DFT results

crystal, symmetry, system, functional, remark, result
CoSn2, Fm-3m, -1% biaxial strain in the (001) plane, DFT-r2SCAN, -, "near-Fermi-level density of states (DOS, window half-width ≈ 0.2 eV) 0.543 states/eV per atom; mean magnitude of the group velocity on the Fermi surface 5.995 10⁵ m/s; total energy per atom referenced to zero strain 2.363 meV per atom; average in-plane stress (tensile positive) -1.990 GPa"
InNiMg, No. 107, -, DFT-HSE06, -, "near-Fermi-level density of states (DOS, window half-width ≈ 0.2 eV) 0.294 states/eV per atom; mean magnitude of the group velocity on the Fermi surface 8.462 10⁵ m/s"
Ga2ZnMgSr, No. 119, at 3 GPa, vdW-DF3-opt1, -, "near-Fermi-level density of states (DOS, window half-width ≈ 0.2 eV) 0.406 states/eV per atom"
VRuPtAu, Pmmm, -, r2SCAN+D3(BJ)-ATM, doubtful, "near-Fermi-level density of states (DOS, window half-width ≈ 0.2 eV) 0.752 states/eV per atom; mean magnitude of the group velocity on the Fermi surface 3.321 10⁵ m/s; near-E_F spin polarization 71.20 %; largest atomic spin magnetic moment 1.651 μB"
Cu3Ru5, No. 187, -, DFT (LDA), -, "near-Fermi-level density of states (DOS, window half-width ≈ 0.2 eV) 0.714 states/eV per atom"
CoIrRuNb, No. 47, -, DFT-r2SCAN, -, "near-Fermi-level density of states (DOS, window half-width ≈ 0.2 eV) 0.788 states/eV per atom; mean magnitude of the group velocity on the Fermi surface 4.219 10⁵ m/s"
Cu3LaB, No. 221, -, BLYP, -, "near-Fermi-level density of states (DOS, window half-width ≈ 0.2 eV) 0.574 states/eV per atom"
W2VHf, No. 65, cell parameters taken from NbVW2, DFT-PBEsol, -, "near-Fermi-level density of states (DOS, window half-width ≈ 0.2 eV) 0.965 states/eV per atom; mean magnitude of the group velocity on the Fermi surface 4.092 10⁵ m/s; Drude plasma energy ħω_p averaged over directions 6.588 eV; direction-averaged ρλ 6.691 10⁻¹⁶ Ω m²"
AgPdSc2, No. 123, -, DFT-r2SCAN, -, "near-Fermi-level density of states (DOS, window half-width ≈ 0.2 eV) 0.753 states/eV per atom; mean magnitude of the group velocity on the Fermi surface 5.076 10⁵ m/s"
IrB, No. 129, -, DFT-r2SCAN, -, "near-Fermi-level density of states (DOS, window half-width ≈ 0.2 eV) 0.297 states/eV per atom; mean magnitude of the group velocity on the Fermi surface 5.659 10⁵ m/s; Drude plasma energy ħω_p averaged over directions 5.212 eV; bare in-plane plasma frequency ω_p,ab 5.908 eV; Drude ħω_p (c-axis component) 3.419 eV; direction-averaged ρλ 11.65 10⁻¹⁶ Ω m²"
ordered Ti0.5Zr0.5, No. 51, -, DFT-HSE06, -, "near-Fermi-level density of states (DOS, window half-width ≈ 0.2 eV) 0.649 states/eV per atom"
WZrSi, No. 189, -, OFR2, -, "near-Fermi-level density of states (DOS, window half-width ≈ 0.2 eV) 1.018 states/eV per atom"
ZnAuLa2Si2, No. 187, -, DFT-r2SCAN, -, "near-Fermi-level density of states (DOS, window half-width ≈ 0.2 eV) 0.749 states/eV per atom; Voigt–Reuss–Hill shear modulus 47.17 GPa; isotropic Young's modulus in the Voigt–Reuss–Hill (VRH) scheme 119.8 GPa; elastic modulus C11 163.9 GPa; elastic modulus C12 57.01 GPa; elastic modulus C13 59.22 GPa"
NbIrCuAl, F-43m, -, MN15-L, -, "near-Fermi-level density of states (DOS, window half-width ≈ 0.2 eV) 0.179 states/eV per atom; mean magnitude of the group velocity on the Fermi surface 1.653 10⁵ m/s"
Al3PtLa, No. 107, cell parameters taken from SrPtAl3, vdW-DF3-opt1, -, "near-Fermi-level density of states (DOS, window half-width ≈ 0.2 eV) 0.533 states/eV per atom"
Mo2GaC MAX phase, P63/mmc, -, r2SCAN+SOC, -, "near-Fermi-level density of states (DOS, window half-width ≈ 0.2 eV) 0.538 states/eV per atom"
Hf4C2AsSe, No. 187, -, DFT-r2SCAN, -, "near-Fermi-level density of states (DOS, window half-width ≈ 0.2 eV) 0.317 states/eV per atom"
CoN, No. 216, [110] axis strained uniaxially by -4.5%, rSCAN, -, "near-Fermi-level density of states (DOS, window half-width ≈ 0.2 eV) 0.677 states/eV per atom; mean magnitude of the group velocity on the Fermi surface 5.145 10⁵ m/s"
GaAgHf, No. 187, -, DFT-PBEsol, -, "near-Fermi-level density of states (DOS, window half-width ≈ 0.2 eV) 0.552 states/eV per atom; mean magnitude of the group velocity on the Fermi surface 4.619 10⁵ m/s"
L10 VIr, P4/mmm, -, OFR2, -, "near-Fermi-level density of states (DOS, window half-width ≈ 0.2 eV) 1.072 states/eV per atom; mean magnitude of the group velocity on the Fermi surface 4.450 10⁵ m/s"
Ta2C, No. 162, -, DFT (LDA), -, "near-Fermi-level density of states (DOS, window half-width ≈ 0.2 eV) 0.369 states/eV per atom"
SnTe, No. 131, -, DFT-PBEsol, -, "near-Fermi-level density of states (DOS, window half-width ≈ 0.2 eV) 0.616 states/eV per atom; Drude plasma energy ħω_p averaged over directions 5.080 eV; bare in-plane plasma frequency ω_p,ab 4.117 eV; Drude ħω_p (c-axis component) 6.596 eV; direction-averaged ρλ 15.06 10⁻¹⁶ Ω m²; ab-plane ρ × λ 21.67 10⁻¹⁶ Ω m²"
GaZn2Sc3, No. 164, -, r2SCAN+SOC, -, "near-Fermi-level density of states (DOS, window half-width ≈ 0.2 eV) 0.678 states/eV per atom"
CuPt, No. 129, -, optB88-vdW, -, "near-Fermi-level density of states (DOS, window half-width ≈ 0.2 eV) 0.786 states/eV per atom; mean magnitude of the group velocity on the Fermi surface 4.387 10⁵ m/s"